[r²SCAN-D4/SMD//B3LYP-D4] reaction H₂O₂ + AlCl₂(SbH₂)(H₂O) → H₂O + AlCl₂(OSbH₂)(H₂O) in aqueous solution, undissociated molecules at 1 mol/L in pure water, no explicit solvent (remark: checked against only a few measurements): Gibbs energy of reaction at 25 °C = -433.8 kJ/mol
[ωB97M-V/C-PCM//B3LYP-D4] HCl(aq) + Sc(OH)₂(NHScF(OH)(H₂O))(H₂O)(aq) → Sc(OH)₂(NH₂)(H₂O)(aq) + ScFCl(OH)(H₂O)(aq), undissociated molecules at 1 mol/L in pure water, no explicit solvent (remark: checked against only a few measurements): Gibbs energy of reaction at 25 °C = -107.0 kJ/mol
[r²SCAN-D4/SMD//B3LYP-D4] reaction NH₂OH + SiH₂(OH)(GeH₃) → SiH₂(OH)(ONH₂) + GeH₄ in aqueous solution, undissociated molecules at 1 mol/L in pure water, no explicit solvent (remark: checked against only a few measurements): Gibbs energy of reaction at 25 °C = -87.1 kJ/mol
[ωB97M-V/C-PCM//B3LYP-D4] the aqueous reaction H2O + SiH2(OH)(SiH3) → SiH(OH)2(SiH3) + H2, undissociated molecules at 1 mol/L in pure water, no explicit solvent (remark: checked against only a few measurements): Gibbs energy of reaction at 25 °C = -85.9 kJ/mol
[r²SCAN-D4/SMD//B3LYP-D4] aqueous reaction NH2OH + H16Si10 (SMILES [SiH2]1[SiH]2[SiH2][SiH]3[SiH2][SiH]1[SiH2][SiH]([SiH2]2)[SiH2]3) → H19NOSi10 (SMILES NO[SiH2][SiH]1[SiH2][SiH]2[SiH2][SiH2][SiH2][SiH]([SiH2]1)[SiH2]2), undissociated molecules at 1 mol/L in pure water, no explicit solvent (remark: checked against only a few measurements): Gibbs energy of reaction at 25 °C = -16.1 kJ/mol
[PBE0-D3(BJ)/SMD//B3LYP-D4] the aqueous reaction H2O2 + Ge(OH)(SiH3)3 → H2O + Ge(OOH)(SiH3)3, undissociated molecules at 1 mol/L in pure water, no explicit solvent (remark: checked against only a few measurements): Gibbs energy of reaction at 25 °C = 5.7 kJ/mol
[r²SCAN-D4/SMD//B3LYP-D4] reaction CH₃C(O)OOH + SiF₂(OH)(CH₃) → CH₃COOH + SiF₂(OH)(OCH₃) in aqueous solution, undissociated molecules at 1 mol/L in pure water, no explicit solvent (remark: checked against only a few measurements): Gibbs energy of reaction at 25 °C = -306.1 kJ/mol
[LC-ωPBE-D3(BJ)/SMD//B3LYP-D4] H₂O₂(aq) + Sc(OH)₂(OScCl₂(H₂O))(H₂O)(aq) → ScCl₂(OOH)(H₂O)(aq) + Sc(OH)₃(H₂O)(aq), undissociated molecules at 1 mol/L in pure water, no explicit solvent (remark: checked against only a few measurements): Gibbs energy of reaction at 25 °C = 30.2 kJ/mol